| Compound | System | Theory | Remark | Result |
|---|---|---|---|---|
| non-crystalline InGaZnO$_{4}$ | O atom (bonded to 3 In and 1 Zn; 2.62 Å from the defect) at interstitial H (charge -1; as H on metal; nearest metals Zn at 1.7 Å, In at 2.1 Å, Zn at 2.9 Å, Ga at 3.0 Å and In at 3.2 Å) | LAK on r2SCAN geometries | such values missed their lab check; a learned potential made the glass; usually not the lowest form at this charge; includes a lasting rearrangement of the glass | ¹⁷O quadrupole coupling C_Q (eQV_zz/h) 2.17 MHz |
| amorphous In-Ga-Zn oxide (In:Ga:Zn = 5:1:6) | O atom (bonded to 2 In and 1 Zn; to 2 In and 2 Zn without the defect; 2.71 Å from the defect) at an O vacancy (charge 0; the missing O was bonded to 1 In and 3 Zn; nearest metals In at 1.5 Å, Zn at 1.5 Å, Zn at 2.4 Å, Zn at 2.9 Å and In at 3.5 Å) | LAK on r2SCAN geometries | such values missed their lab check; a learned potential made the glass; it may ionize in a larger cell | ¹⁷O quadrupole coupling C_Q (eQV_zz/h) 5.41 MHz |
| amorphous In-Ga-Zn oxide (In:Ga:Zn = 1:3:2) | O atom (bonded to 1 Ga and 3 Zn; to 1 In, 1 Ga and 2 Zn without the defect; 3.82 Å from the defect) at interstitial H (charge +1; as a hydroxyl; nearest metals Ga at 2.5 Å, Zn at 2.7 Å, In at 2.8 Å, Ga at 3.4 Å and Ga at 3.4 Å) | LAK on r2SCAN geometries | such values missed their lab check; a learned potential made the glass | ¹⁷O quadrupole coupling C_Q (eQV_zz/h) -3.43 MHz |
| amorphous In-Ga-Zn oxide (In:Ga:Zn = 2:1:1) | O atom (neighbours Ga at 1.85 Å (which has 4 O), Ga at 1.97 Å (5 O), In at 2.13 Å (6 O); 2.36 Å from the defect) at an O vacancy holding one H (charge +1; as H on metal; the missing O was bonded to 2 Ga and 1 Zn; nearest metals Ga at 1.9 Å, Zn at 1.9 Å, Ga at 2.4 Å, Ga at 2.4 Å and Ga at 3.4 Å) | r2SCAN meta-GGA | such values missed their lab check; a learned potential made the glass | ¹⁷O quadrupole coupling C_Q (eQV_zz/h) 4.91 MHz; η$_{Q}$ 0.61 |